Task: estimate the r2SCAN result for Al-site Sc at the [001] symmetric tilt Σ5 (310) boundary in the L1₂ intermetallic Al$_{3}$Sc (substituting on the most compressed Al site, one antisite atom per 1.06 nm²) (remark: not checked against measurements).
Answer: segregation energy relative to a substitutional site in bulk Al$_{3}$Sc (negative = favorable segregation) 0.26 eV

Task: estimate the PBEsol result for Cu-for-Sc substitution at the CSL interface of Al$_{3}$Sc(111) and Ti-terminated TiN(111) (1 solute per 0.87 nm², 1:4 surface unit cell match, twist angle 0°, TiN strain -3.4% and -3.4%) (remark: not checked against measurements; an idealized interface, with no sites tried inside the TiN).
Answer: E$_{seg}$,min (from a substitutional site in bulk Al$_{3}$Sc, negative if bound) -1.18 eV